ωB97M-V/C-PCM//B3LYP-D4 predicts that neutral Si–Ge bond hydrolysis in SiH3–GeH3 (SiGe cluster model) in water (adduct-free direct route in pure H₂O, 3 explicit waters in addition to the reactants) (remark: this method missed its lab check; ωB97M-V's barriers for Ge and SiGe are far above those from measured etch rates) has a Gibbs energy barrier at 25 °C (largest rise from the reactants or any minimum reached first) of 116.7 kJ/mol and a log10 of the Eyring rate per bond in s⁻¹ (25 °C, in pure water) of -7.7.
r2SCAN-D4/SMD//B3LYP-D4 predicts that H3O⁺-mediated Si–N hydrolysis in the SiN_x cluster model Si(NHSiH3)(NH2)2-NHSiH3 in aqueous acid (microsolvated by 3 extra waters, 1 mol/L etchant, associative route, not the most favorable path found) (remark: this method missed its lab check; ωB97M-V's Si-N barriers are far below those from measured etch rates) has a Gibbs energy barrier at 25 °C (largest rise from the reactants or any minimum reached first) of 64.1 kJ/mol.
r2SCAN-D4/SMD//B3LYP-D4 gives the aqueous cleavage of the Ge-N bond of Ge(OH)3-NHGeH3 (a cluster model of germanium oxynitride) by HF2⁻ (3 additional explicit water molecules, 1 M etchant, associative mechanism) (remark: this method missed its lab check) a Gibbs energy barrier at 25 °C (largest rise from the reactants or any minimum reached first) of 34.1 kJ/mol and a log10 of the Eyring rate per bond in s⁻¹ (25 °C, 1 mol/L of etchant) of 6.8.
ωB97M-V/SMD//B3LYP-D4 predicts that aqueous-phase scission of the germanium–oxygen bond in Ge(OH)F2-OGe(OH)3 (a molecular model for GeO2) by HCl (reactants plus 3 explicit H2O, preformed etchant complex conc. 1 M, associative mechanism) (remark: this method missed its lab check) has a Gibbs energy barrier at 25 °C (largest rise from the reactants or any minimum reached first) of 25.6 kJ/mol and a log10 of the Eyring rate per bond in s⁻¹ (25 °C, 1 mol/L of preassociated etchant) of 8.3.
PBE0-D3(BJ)/SMD//B3LYP-D4 predicts that the aqueous Si(OH)3-OSiH3 + HF2⁻ reaction (Si–O cleavage, SiO2 cluster model) (3 additional explicit water molecules, 1 M etchant, associative mechanism) (remark: this method missed its lab check) has a Gibbs energy barrier at 25 °C (largest rise from the reactants or any minimum reached first) of 47.8 kJ/mol and a log10 of the Eyring rate per bond in s⁻¹ (25 °C, 1 mol/L of etchant) of 4.4.
r2SCAN-D4/SMD//B3LYP-D4 predicts that the aqueous cleavage of the Si-C bond of Si(OSiH3)(OH)2-CH3 (a cluster model of a low-k organosilicate) by OH⁻ (3 further explicit waters, etchant at 1 mol/L, associative path) (remark: this method missed its lab check; B3LYP-D4 and ωB97M-V disagree, so the saddle may be misplaced) has a Gibbs energy barrier at 25 °C (largest rise from the reactants or any minimum reached first) of 131.7 kJ/mol and a log10 of the Eyring rate per bond in s⁻¹ (25 °C, 1 mol/L of etchant) of -10.3.
ωB97M-V/C-PCM//B3LYP-D4 gives the Si–N bond-breaking reaction between NH2O⁻ and a cluster mimicking silicon nitride (SiF3-N(SiH3)2) under aqueous conditions (3 additional explicit water molecules, 1 M etchant, associative mechanism) (remark: this method missed its lab check; rough, as its top isn't a saddle; ωB97M-V's Si-N barriers are far below those from measured etch rates) a Gibbs energy barrier at 25 °C (largest rise from the reactants or any minimum reached first) of 344.7 kJ/mol and a log10 of the Eyring rate per bond in s⁻¹ (25 °C, 1 mol/L of etchant) of -47.6.
r2SCAN-D4/SMD//B3LYP-D4 gives aqueous-phase Si–C scission by HF in the Si(OH)3-CH2SiH3 cluster model of SiC or SiCO (microsolvated by 2 extra waters, 1 mol/L etchant, associative route, not the most favorable path found) (remark: this method missed its lab check) a Gibbs energy barrier at 25 °C (largest rise from the reactants or any minimum reached first) of 148.4 kJ/mol.
ωB97M-V/C-PCM//B3LYP-D4 gives the aqueous-phase reaction of Si(OH)F2-OH with HF and H3O⁺ that breaks the Si–O bond (reactants plus 3 explicit H2O, preformed etchant complex conc. 1 M, associative mechanism) (remark: this method missed its lab check) a Gibbs energy barrier at 25 °C (largest rise from the reactants or any minimum reached first) of 54.9 kJ/mol and a log10 of the Eyring rate per bond in s⁻¹ (25 °C, 1 mol/L of preassociated etchant) of 3.2.
LC-ωPBE-D3(BJ)/SMD//B3LYP-D4 predicts that the F⁻-assisted reaction Si(OSiH3)2F-OSiH3 + H2O (aq, Si-O cleavage, SiO2 cluster model) (3 additional explicit water molecules, 1 M etchant, associative mechanism) (remark: this method missed its lab check) has a Gibbs energy barrier at 25 °C (largest rise from the reactants or any minimum reached first) of 52.3 kJ/mol and a log10 of the Eyring rate per bond in s⁻¹ (25 °C, 1 mol/L of etchant) of 3.6.
ωB97M-V/SMD//B3LYP-D4 gives HF2⁻ attack on the germanium model cluster GeH(GeH3)2-H in water with cleavage of the Ge–H bond (6 extra explicit H2O, [etchant] = 1 M, direct route, no adduct) (remark: this method missed its lab check; ωB97M-V's barriers for Ge and SiGe are far above those from measured etch rates) a Gibbs energy barrier at 25 °C (largest rise from the reactants or any minimum reached first) of 135.9 kJ/mol, a log10 of the Eyring rate per bond in s⁻¹ (25 °C, 1 mol/L of etchant) of -11.0 and a log10 of the second-order Eyring rate constant per bond in L mol⁻¹ s⁻¹ (25 °C, dilute limit) of -11.0.
LC-ωPBE-D3(BJ)/SMD//B3LYP-D4 predicts that the aqueous cleavage of the Si-Si bond of Si(SiH3)2(OH)-SiH3 (a cluster model of silicon) by HF2⁻ (4 further explicit waters, etchant at 1 mol/L, associative path) (remark: this method missed its lab check) has a Gibbs energy barrier at 25 °C (largest rise from the reactants or any minimum reached first) of 91.4 kJ/mol and a log10 of the Eyring rate per bond in s⁻¹ (25 °C, 1 mol/L of etchant) of -3.2.
r2SCAN-D4/SMD//B3LYP-D4 gives the aqueous SiH(GeH3)(SiH3)-GeH3 + HF2⁻ reaction (Si–Ge cleavage, SiGe cluster model) (3 additional explicit water molecules, 1 M etchant, associative mechanism) (remark: this method missed its lab check; ωB97M-V's barriers for Ge and SiGe are far above those from measured etch rates) a Gibbs energy barrier at 25 °C (largest rise from the reactants or any minimum reached first) of 93.7 kJ/mol and a log10 of the Eyring rate per bond in s⁻¹ (25 °C, 1 mol/L of etchant) of -3.6.
ωB97M-V/C-PCM//B3LYP-D4 gives the aqueous cleavage of the Si-O bond of Si(OSiH3)F2-OSiH3 (a cluster model of SiO2) by HF (3 further explicit waters, etchant at 1 mol/L, an alternative to the lowest path found, associative path) (remark: this method missed its lab check) a Gibbs energy barrier at 25 °C (largest rise from the reactants or any minimum reached first) of 69.6 kJ/mol.
ωB97M-V/SMD//B3LYP-D4 predicts that the aqueous cleavage of the Si-Cl bond of Si(SiH3)3-Cl (a cluster model of silicon after a halogen's etch) by water (helped by H3PO4) (3 further explicit waters, etchant at 1 mol/L, associative path) (remark: this method missed its lab check) has a Gibbs energy barrier at 25 °C (largest rise from the reactants or any minimum reached first) of 35.8 kJ/mol, a log10 of the Eyring rate per bond in s⁻¹ (25 °C, 1 mol/L of etchant) of 6.5 and a log10 of the second-order Eyring rate constant per bond in L mol⁻¹ s⁻¹ (25 °C, dilute limit) of 6.5.
PBE0-D3(BJ)/SMD//B3LYP-D4 predicts that Si–N bond cleavage in Si(NH2)3-NHSi(CH3)3 (a cluster model of SiCN) by HF together with H3O⁺ in aqueous solution (reactants plus 3 explicit H2O, preformed etchant complex conc. 1 M, associative mechanism) (remark: this method missed its lab check; probably overstates the barrier, as another protonated group would leave first; ωB97M-V's Si-N barriers are far below those from measured etch rates) has a Gibbs energy barrier at 25 °C (largest rise from the reactants or any minimum reached first) of 58.4 kJ/mol and a log10 of the Eyring rate per bond in s⁻¹ (25 °C, 1 mol/L of preassociated etchant) of 2.6.
ωB97M-V/C-PCM//B3LYP-D4 gives the aqueous cleavage of the Hf-O bond of Hf(OH)3-OAl(OH)2(H2O) (a cluster model of doped or mixed HfO2) by HCl (3 additional explicit water molecules, 1 M preassociated etchant, incoming ligand binds to the metal first) (remark: this method missed its lab check; the metal has fewer neighbors than in many solids, so may react far more easily than its film; the metal may hold too few waters; ωB97M-V's barriers on metals are below measured ones; forms with a further bridge, which can be much lower, were left out) a Gibbs energy barrier at 25 °C (largest rise from the reactants or any minimum reached first) of 59.9 kJ/mol and a log10 of the Eyring rate per bond in s⁻¹ (25 °C, 1 mol/L of preassociated etchant) of 2.3.
r2SCAN-D4/SMD//B3LYP-D4 gives the aqueous cleavage of the Al-Sb bond of Al(OH)2(H2O)-SbH2 (a cluster model of AlSb) by H3PO4 (3 further explicit waters, etchant at 1 mol/L, a path on which the metal first binds the new group) (remark: this method missed its lab check; the metal has fewer neighbors than in many solids, so may react far more easily than its film; the metal may hold too few waters; ωB97M-V's barriers on metals are below measured ones) a Gibbs energy barrier at 25 °C (largest rise from the reactants or any minimum reached first) of 37.9 kJ/mol and a log10 of the Eyring rate per bond in s⁻¹ (25 °C, 1 mol/L of etchant) of 6.1.
PBE0-D3(BJ)/SMD//B3LYP-D4 predicts that H3O⁺-mediated Si–N hydrolysis in the SiN_x cluster model Si(NH2)2(OH)-NHSiH3 in aqueous acid (3 additional explicit water molecules, 1 M etchant, associative mechanism) (remark: this method missed its lab check; probably overstates the barrier, as another protonated group would leave first; ωB97M-V's Si-N barriers are far below those from measured etch rates) has a Gibbs energy barrier at 25 °C (largest rise from the reactants or any minimum reached first) of 53.0 kJ/mol and a log10 of the Eyring rate per bond in s⁻¹ (25 °C, 1 mol/L of etchant) of 3.5.
ωB97M-V/SMD//B3LYP-D4 predicts that the Si–N bond-breaking reaction between HF2⁻ and a cluster mimicking silicon nitride (Si(OH)3-N(SiH3)2) under aqueous conditions (3 additional explicit water molecules, 1 M etchant, associative mechanism) (remark: this method missed its lab check; ωB97M-V's Si-N barriers are far below those from measured etch rates) has a Gibbs energy barrier at 25 °C (largest rise from the reactants or any minimum reached first) of 66.1 kJ/mol, a log10 of the Eyring rate per bond in s⁻¹ (25 °C, 1 mol/L of etchant) of 1.2 and a log10 of the second-order Eyring rate constant per bond in L mol⁻¹ s⁻¹ (25 °C, dilute limit) of 1.2.
PBE0-D3(BJ)/SMD//B3LYP-D4 gives silicon–fluorine bond hydrolysis in Si(OH)2F-F by liquid water (associative mechanism in pure water, 3 extra explicit H2O, alternative to the lowest-energy path found) (remark: this method missed its lab check) a Gibbs energy barrier at 25 °C (largest rise from the reactants or any minimum reached first) of 49.4 kJ/mol.
ωB97M-V/C-PCM//B3LYP-D4 predicts that aqueous-phase Si–N bond breaking by H2SO4 in silicon nitride modeled by the Si(NH2)3-N(SiH3)2 cluster (with 3 extra waters treated explicitly, 1 mol L⁻¹ preassembled etchant, via an associative path other than the lowest path identified) (remark: this method missed its lab check; ωB97M-V's Si-N barriers are far below those from measured etch rates) has a Gibbs energy barrier at 25 °C (largest rise from the reactants or any minimum reached first) of 87.0 kJ/mol.
DLPNO-CCSD(T)/CBS//B3LYP-D4 plus ωB97M-V/SMD solvation predicts that the aqueous oxidation of the Si-Si bond of SiH2(OH)-SiH2CH3 (a cluster model of carbon-doped silicon) by H2O2 (3 additional explicit water molecules, 1 M etchant, single-step oxidation, alternative to the lowest pathway found) (remark: this method missed its lab check) has a Gibbs energy barrier at 25 °C (largest rise from the reactants or any minimum reached first) of 118.0 kJ/mol.
DLPNO-CCSD(T)/CBS//B3LYP-D4 plus ωB97M-V/SMD solvation predicts that the aqueous cleavage of the Si-O bond of Si(OH)3-OH by HF (1 further explicit water, etchant at 1 mol/L, associative path) (remark: this method missed its lab check) has a Gibbs energy barrier at 25 °C (largest rise from the reactants or any minimum reached first) of 86.3 kJ/mol and a log10 of the Eyring rate per bond in s⁻¹ (25 °C, 1 mol/L of etchant) of -2.3.
ωB97M-V/SMD//B3LYP-D4 gives the Si–N bond-breaking reaction between OH⁻ and a cluster mimicking silicon nitride (Si(NHSiH3)2(OH)-NHSiH3) under aqueous conditions (3 additional explicit water molecules, 1 M etchant, associative mechanism) (remark: this method missed its lab check; ωB97M-V's Si-N barriers are far below those from measured etch rates) a Gibbs energy barrier at 25 °C (largest rise from the reactants or any minimum reached first) of 58.7 kJ/mol, a log10 of the Eyring rate per bond in s⁻¹ (25 °C, 1 mol/L of etchant) of 2.5 and a log10 of the second-order Eyring rate constant per bond in L mol⁻¹ s⁻¹ (25 °C, dilute limit) of 4.1.
r2SCAN-D4/SMD//B3LYP-D4 predicts that the aqueous cleavage of the Si-N bond of Si(OH)2-NH in the ring Si(OH)2NH(SiH2NH)2 (a cluster model of silicon nitride) by F⁻ (3 additional explicit water molecules, 1 M etchant, associative mechanism) (remark: this method missed its lab check; ωB97M-V's Si-N barriers are far below those from measured etch rates) has a Gibbs energy barrier at 25 °C (largest rise from the reactants or any minimum reached first) of 52.7 kJ/mol and a log10 of the Eyring rate per bond in s⁻¹ (25 °C, 1 mol/L of etchant) of 3.6.
DLPNO-CCSD(T)/CBS//B3LYP-D4 plus ωB97M-V/SMD solvation predicts that the aqueous cleavage of the B-O bond of B(OH)2-OSi(OH)3 (a cluster model of borosilicate glass) by HF (3 further explicit waters, etchant at 1 mol/L, associative path) (remark: this method missed its lab check) has a Gibbs energy barrier at 25 °C (largest rise from the reactants or any minimum reached first) of 60.1 kJ/mol and a log10 of the Eyring rate per bond in s⁻¹ (25 °C, 1 mol/L of etchant) of 2.3.
ωB97M-V/SMD//B3LYP-D4 gives the oxidation of the Ge–S bond in the GeS2 cluster model GeH2(OH)-SGeH3 by Br2 in aqueous solution (3 extra explicit H2O, [etchant] = 1 M, multistep oxidation, not the lowest path found) (remark: this method missed its lab check; rough, as a constrained structure stands in for a saddle; the vibrations don't confirm a saddle) a Gibbs energy barrier at 25 °C (largest rise from the reactants or any minimum reached first) of 31.2 kJ/mol.
PBE0-D3(BJ)/SMD//B3LYP-D4 predicts that the aqueous cleavage of the Si-C bond of Si(CH2SiH3)(OH)2-CH2SiH3 (a cluster model of SiC or SiCO) by water (helped by H2PO4⁻) (microsolvated by 3 additional H2O, c(etchant) = 1 mol/L, dissociative path) (remark: this method missed its lab check) has a Gibbs energy barrier at 25 °C (largest rise from the reactants or any minimum reached first) of 141.1 kJ/mol and a log10 of the Eyring rate per bond in s⁻¹ (25 °C, 1 mol/L of etchant) of -11.9.
ωB97M-V/SMD//B3LYP-D4 gives the aqueous cleavage of the In-O bond of In(OH)2(H2O)-OSn(OH)3 (a cluster model of an oxide of In, Ga, Zn or Sn, such as IGZO or ITO) by OH⁻ (3 additional explicit water molecules, 1 M etchant, hydrolysis) (remark: this method missed its lab check; the metal has fewer neighbors than in many solids, so may react far more easily than its film; the metal may hold too few waters; ωB97M-V's barriers on metals are below measured ones; forms with a further bridge, which can be much lower, were left out) a Gibbs energy barrier at 25 °C (largest rise from the reactants or any minimum reached first) of 40.9 kJ/mol and a log10 of the Eyring rate per bond in s⁻¹ (25 °C, 1 mol/L of etchant) of 5.6.
ωB97M-V/C-PCM//B3LYP-D4 gives aqueous-phase scission of the germanium–sulfur bond in GeH2(OH)-SGeH3 (a molecular model for GeS2) by HCl (direct mechanism with no adduct intermediate, 3 additional explicit waters, preformed etchant complex at 1 mol/L) (remark: this method missed its lab check) a Gibbs energy barrier at 25 °C (largest rise from the reactants or any minimum reached first) of 61.5 kJ/mol and a log10 of the Eyring rate per bond in s⁻¹ (25 °C, 1 mol/L of preassociated etchant) of 2.0.
ωB97M-V/SMD//B3LYP-D4 predicts that neutral Si–O bond hydrolysis in SiF3–OSiF3 (SiO2 cluster model) in water (microsolvated by 3 additional waters, in pure water, associative channel) (remark: this method missed its lab check) has a Gibbs energy barrier at 25 °C (largest rise from the reactants or any minimum reached first, even off the path) of 32.8 kJ/mol and a log10 of the Eyring rate per bond in s⁻¹ (25 °C, in pure water) of 7.0.